r2SCAN gives CaLaRhPt [Amm2] a nearest neighbours (Rh–Pt) of 2.78 Å, a nearest neighbours (Ca–Pt) of 2.97 Å and a nearest neighbours (La–Rh) of 2.97 Å.